According to r²SCAN+rVV10, hexagonal diamond Si has an energy relative to the Ia3̄ phase of -159.1 meV per atom.
At the DFT (PBEsol) level, corundum-type In2O3 in R-3c shows an energy relative to the Ia3̄ phase of 24.74 meV per atom.
According to r2SCAN meta-GGA, hexagonal La₂O₃ has an energy relative to the Ia3̄ phase of -1.67 meV per atom.
According to MACE-MPA-0 (machine-learned potential), hexagonal Gd₂O₃ in #164 has an energy relative to the Ia3̄ phase of 52.74 meV per atom.